DFT results

Within r2SCAN meta-GGA, the point defect Nb_Al in Al₇BN₈ (space group Cm, No. 8) (alloy with ordered site occupancy, 4b crystallographic site with 4 adjacent nitrogen atoms, 1.90 Å away on average) is found to have a r_min(Nb–N), charge state q = +2 of 1.85 Å, a Δr(Nb) from the lattice site, q = +2 of 0.11 Å, a r_min(Nb–N), charge state q = +1 of 1.98 Å, a Δr(Nb) from the lattice site, q = +1 of 0.13 Å, a r_min(Nb–N), charge state q = -2 of 2.11 Å and a Δr(Nb) from the lattice site, q = -2 of 0.34 Å.